First-principles data

Q: What does r2SCAN give for HgMg3Se2Te2 (space group Amm2)?
A: The E_f is -1.0 eV/atom.